AcKSe₂ in R3̄m, rhombohedral, -3% biaxial strain in the (0001) plane
functional: DFT (PBEsol)
remark: without LO-TO splitting
top zone-centre optical mode: 155 1/cm

Ca₄SnN₄ in P1̄, triclinic, on the lattice of Ca4TiN4
functional: PET-OMat-S (machine-learned potential)
remark: without LO-TO splitting
top zone-centre optical mode: 646 1/cm

InAl3P3As in P3m1
functional: DFT-LDA
remark: without LO-TO splitting
top zone-centre optical mode: 455 1/cm

Hf₃TaN in Pm3̄m, cubic
functional: vdW-DF
remark: without LO-TO splitting
top zone-centre optical mode: 507 1/cm

ordered NaLiS₀.₅Se₀.₅ in P4mm, tetragonal
functional: DFT (PBEsol)
remark: doubtful; without LO-TO splitting
top zone-centre optical mode: 427 1/cm

KZC (K₂ZnCl₄) in I4/mmm, tetragonal
functional: DFT (PBEsol)
remark: without LO-TO splitting
top zone-centre optical mode: 236 1/cm

CdPd₂Cu in Fm3̄m, cubic
functional: r2SCAN meta-GGA
remark: without LO-TO splitting
top zone-centre optical mode: 192 1/cm

ordered KTa₀.₅Nb₀.₅O₃ in Imm2, orthorhombic
functional: DFT (PBEsol)
remark: without LO-TO splitting
top zone-centre optical mode: 901 1/cm

GaAlSSe₂ in Cc, monoclinic, -4.5% biaxial strain in the (001) plane
functional: PET-MAD-S 1.6 (machine-learned potential)
remark: without LO-TO splitting
top zone-centre optical mode: 502 1/cm

V₄GaGe in P4/mmm, tetragonal, -2% biaxial strain in the (001) plane
functional: HSE06 hybrid DFT
remark: without LO-TO splitting
top zone-centre optical mode: 370 1/cm

α′-Ag₃In in Pm3̄m, cubic
functional: PET-OMat-S (machine-learned potential)
remark: without LO-TO splitting
top zone-centre optical mode: 138 1/cm

IrPt2Zn in P4/mmm
functional: PET-MAD-S 1.6 (machine-learned potential)
remark: without LO-TO splitting
top zone-centre optical mode: 198 1/cm

YCo₂P₂ in I4/mmm, tetragonal, -0.8% biaxial strain in the (100) plane
functional: SevenNet-l3i5 (machine-learned potential)
remark: without LO-TO splitting
top zone-centre optical mode: 383 1/cm

TaW₂Mo₅ in I4/mmm, tetragonal
functional: PET-OMat-S (machine-learned potential)
remark: without LO-TO splitting
top zone-centre optical mode: 258 1/cm

V₄MoAl in P4/mmm, tetragonal
functional: DFT (PBEsol)
remark: without LO-TO splitting
top zone-centre optical mode: 348 1/cm

Pd7In in I4/mmm, +3% uniaxial strain along [100]
functional: GFN1-xTB (tight binding)
remark: without LO-TO splitting
top zone-centre optical mode: 187 1/cm

Nb₂Co₃Al in Cmmm, orthorhombic
functional: DFT (PBEsol)
remark: without LO-TO splitting
top zone-centre optical mode: 388 1/cm

ordered Cd₀.₅Mg₀.₅S in Pmn2₁, orthorhombic, +2.4% uniaxial strain along [001], other dimensions held
functional: DFT (PBEsol)
remark: without LO-TO splitting
top zone-centre optical mode: 335 1/cm

SrRuO3 in I4/mcm, +1% biaxial strain in the (110) plane, other dimensions held
functional: DFT (PBEsol)
remark: without LO-TO splitting
top zone-centre optical mode: 642 1/cm

TiMnRhPb in F4̄3m, cubic
functional: DFT (PBEsol)
remark: without LO-TO splitting
top zone-centre optical mode: 221 1/cm

HgAt₂ in P4₂/nmc, tetragonal
functional: HSE06+D3
remark: without LO-TO splitting
top zone-centre optical mode: 120 1/cm

Pd₂AuZn₃ in P4/mmm, tetragonal, at 5 GPa
functional: PET-MAD-S 1.6 (machine-learned potential)
remark: without LO-TO splitting
top zone-centre optical mode: 212 1/cm

LaAgSn in F4̄3m, cubic
functional: DFT (PBEsol)
remark: without LO-TO splitting
top zone-centre optical mode: 139 1/cm

TiCo₃Ga₄ in P4/mmm, tetragonal, on the lattice of MnCo3Ga4
functional: MACE-MPA-0 (machine-learned potential)
remark: without LO-TO splitting
top zone-centre optical mode: 266 1/cm